First-principles data

[DFT-HSE06] 6H-ZnS, +2% (10-10) biaxial strain, out-of-plane dimension fixed: calculated E_g (direct) = 3.079 eV, energy difference ΔE with respect to the unstrained lattice = 7.331 meV/atom, mean in-plane stress (negative in compression) = 3.304 GPa [experiment: unstrained ZnS (6H, P63mc): band gap 3.84 eV]
[DFT-HSE06] Al6C3N2 (space group R-3m), +1% uniaxial strain along [1-100], other dimensions held: calculated E_g = 0.32 eV